Calculated properties

Crystal & Space group & Case & Functional & Remark & Result & experiment \\
\hline
CaGeSe2 & R-3m & - & r2SCAN meta-GGA & - & density 4.57 g/cm³; energy above competing phases 119 meV/atom; cohesive energy 3.92 eV/atom & - \\
TaSi2 & I4/mmm & - & DFT (PBE) & - & energy of formation -0.41 eV/atom & TaSi2 (C40, P6222): formation enthalpy -27.7 kcal/mol (298 K) \\
NaHfReB6 & R3m & - & a learned potential, on a structure that the potential relaxed and DFT didn't & - & volume by a learned potential, on a structure that it relaxed and DFT didn't 9.19 Å³ per atom; formation energy by a learned potential, on a structure that it relaxed and DFT didn't -0.346 eV per atom; energy above rivals by a learned potential, on a structure that it relaxed and DFT didn't 168 meV per atom & - \\
AgCuO2 & C2/m & - & r2SCAN+rVV10 & - & net moment 0.00 μB/atom & - \\
F4LiOTa & P1 & - & r2SCAN meta-GGA & - & net moment 0.00 μB/atom & - \\
CuKSe & P63/mmc & - & HSE06 hybrid DFT & - & net moment 0.00 μB/atom & - \\
HfTi2Sb & I-4 & - & r2SCAN meta-GGA & - & root-mean-square Fermi velocity 1.40 10⁵ m/s & - \\
ordered LiBa0.5Sr0.5Bi & P-3m1 & - & r2SCAN+rVV10 & - & hole mass in the heaviest direction 0.63 mₑ; holes' distance to the next band at their edge 0.14 eV; electrons' least distance to the next band, among the states near their edge 0.71 eV; holes' least distance to the next band, among the states near their edge 0.06 eV; mean mass of the heavier carrier 0.39 mₑ; contrast between the electrons' and the holes' directions 23.9 & - \\
M-fergusonite lutetium niobate & - & - & HSE06 hybrid DFT & - & static permittivity 19.9 & static permittivity 17.4 (ceramic, microwave frequency (GHz)) \\
Bi6MoO12 & R-3 & gap: HSE06 & the Bethe-Salpeter equation (on r2SCAN's bands) & - & binding energy of the lowest singlet exciton by the Bethe-Salpeter equation 0.323 eV; height of the first bright exciton above the lowest singlet 101 meV; total oscillator strength of the first bright exciton 0.32 per nm³; best-polarised oscillator strength of the first bright exciton 0.5 per nm³ & - \\
AgAuH6K2 & I4/mmm & - & r2SCAN meta-GGA & - & mean electron mass 0.64 m_e & - \\
AgCl2Li & Pmn21 & - & r2SCAN meta-GGA & without LO-TO splitting & top optical phonon 353 cm-1 & - \\
H2HgO4P & P-1 & - & HSE06+D3 & - & energy of formation -1.49 eV/atom & - \\
CrLi2O3 & I4/mmm & - & r2SCAN+U & - & volume 8.2 Å³/atom & - \\
Hg3Li5 & P63/mcm & - & DFT (PBEsol) & - & volume 18.3 Å³/atom & - \\
CdPbYb & P-62m & - & r2SCAN meta-GGA & - & energy of formation -0.47 eV/atom & - \\